Calculated properties

1. PtPd5 (P-6m2, No. 187), on the lattice of PtAg5: SCAN calculated band gap 0.0 eV
2. AgMnO2 (C2/m, No. 12), -2% biaxial strain in the (100) plane: DFT-LDA (remark: not the ground state) net moment 1.0 μB/atom
3. VNbC2 (Pmm2, No. 25): MS-PBEl volume 10 Å³/atom
4. RuCoAl (Cmcm, No. 63): HSE06 hybrid DFT density of states within about 0.2 eV of the Fermi level 0.288 states/eV per atom, spin polarisation near the Fermi level -12.54 %, shear modulus (Hill average) 97.72 GPa, Young's modulus (Hill average) 248.1 GPa, largest spin moment on one atom 2.297 μB, Poisson's ratio (Hill average) 0.269